First-principles data

Calculations on the etch step (*Ge)SiH2(OH) + HF(g) + H2O(g) → *GeH + H2O(g) + SiH2F(OH)(g) (HF breaking the last Si-Ge back bond, with H2O as the proton's relay) on hydrogen-terminated germanium (111) with one Ge-H bond per top-layer atom (1.25 nm² cell) with r²SCAN+rVV10 yield a dipole moment change Δμ_z per cell (z pointing out of the surface, after minus before the step, any volatile product removed) of 0.11 e Å.